Computed values

DFT (PBEsol) gives LiAlS2 (P3m1) a bulk modulus B0 of 43 GPa.
PET-MAD-S 1.6 (machine-learned potential) gives TaSbO₅ (I4mm) (pressurized to 20 GPa) a volume of 15.3 Å³/atom.
PW91 gives cubic lead hafnate (Pm3̄m) a me* of 0.28 m_0.
PET-MAD-S 1.6 (machine-learned potential) predicts that Al₃GaO₆ (Cm) has a volume of 9.7 Å³/atom.
PW91 gives a sheet of Mo2ReS3Se3 (-1% biaxial strain in its plane) (remark: doubtful) an E_vac − EF of 4.04 eV.
DFT (r2SCAN) gives a nanosheet of Bi₃SbTe₆ (uniaxial strain of +1% parallel to the shortest primitive vector) (remark: doubtful) an ionization potential (IP) of 5.51 eV.
SevenNet-l3i5 (machine-learned potential) gives HfSnSi2O8 (I-4m2) a Voigt–Reuss–Hill shear modulus of 90.67 GPa, a Young's modulus (Voigt–Reuss–Hill average) of 236.5 GPa, a C11 of 367.3 GPa, a C12 of 60.06 GPa, a C13 of 140.4 GPa and a C33 of 418.4 GPa.
HSE06@PBE predicts that Pb₂BaC₂O₆F₂ (R3̄m) (-1.5% equibiaxial strain in (101̄0)) has a theoretical band gap of 5.21 eV.
MACE-MPA-0 (machine-learned potential) gives GeSi₃ (Pm) (-1.5% equibiaxial strain in (001)) a strain energy of 5.614 meV/atom and a mean biaxial stress (tension positive) of -2.910 GPa.
DFT (PBEsol) gives Rh₅Sc (P6/mmm) a density of states N(E) averaged over approximately EF ± 0.2 eV of 1.363 states/eV per atom.
HSE06@PBE predicts that Ge2ZnO3 (C2/m) has a theoretical band gap of 2.85 eV.
r²SCAN+D3(BJ) predicts that TaPI (P-6m2) (+4.5% shear strain between [11-20] and [1-100]) has a density of states N(E) averaged over approximately EF ± 0.4 eV of 0.538 states/eV per atom, a strain energy of 6.863 meV/atom and a shearing stress (τ) of 2.042 GPa.
DFT (PBEsol) predicts that CdHgZn2S4 (P3m1) (+2% biaxial strain in the (10-10) plane) has a volume of 22.4 Å³/atom.
DFT (PBE) gives Al₃GaN₄ (P3m1) (-1% equibiaxial strain in (0001)) a volume of 10.9 Å³/atom.
DFT (PBE) gives Ni₂IrFe (Pmm2) (pressurized to 12 GPa) a lattice parameter along the a axis of 3.563 Å, a lattice constant b of 3.626 Å, a c of 7.167 Å, a ρ of 13.11 g/cm3, a mean distance to the closest neighbouring atom of 2.487 Å and a d_min(Ir–first shell) of 2.523 Å.
DFT (PBEsol) predicts that NiPtSi (P6₃/mmc) (pressurized to 7.5 GPa) has a total density of states (TDOS) at EF of 0.512 states/eV per atom.